DFT results

DFT (r2SCAN) gives Ir3Mg2NiSn4 [P-4m2] a mean Bader charge (Mg) of 1.59 e, a mean Bader charge (Ni) of -0.15 e, a mean Bader charge (Ir) of -1.60 e and a mean Bader charge (Sn) of 0.44 e. DFT (r2SCAN) gives Sc2Se4Zr [C2/m] a permittivity at 633 nm (ε1) of 2.8 and a permittivity at 633 nm (ε2) of 4.3. r2SCAN+rVV10 gives C4H14Br4N2Pd [P21/c] an elastic constant (C44) of 11.8 GPa, an elastic constant (C55) of 11.8 GPa, an elastic constant (C66) of 7.2 GPa, an elastic constant (C15) of -4.9 GPa, an elastic constant (C25) of -1.3 GPa and an elastic constant (C35) of 0.6 GPa. DFT (r2SCAN) gives AlHf2Mo [Fm-3m] an electrons per atom (filled shells, Hf 5d) of 3.0, a band centre from the Fermi level (filled shells, Hf 5d) of -1.95 eV, an electrons per atom (filled shells, Mo 4d) of 5.5, a band centre from the Fermi level (filled shells, Mo 4d) of -1.54 eV, an electrons per atom (filled shells, Al 3p) of 2.4 and a band centre from the Fermi level (filled shells, Al 3p) of -2.58 eV.